Calculated properties

| formula | system | theory | remark | solution energy (taking up corundum and giving off monoclinic HfO2) [eV per Al] | change on doping in the vacuum-level step (face near the dopants minus far face) [eV] |
|---|---|---|---|---|---|
| slab model of the orthorhombic Pca21 HfO2 (100) surface (free-standing, 6 cation layers) | polar axis ∥ c, uncapped, 1×2 cell, Hf-site Al doping in the first subsurface cation plane, 2 Al and 1 O vacancy per 51 Å² | r2SCAN+rVV10 | not checked against measurements; the doped film is only metastable | 0.812 | -0.08 |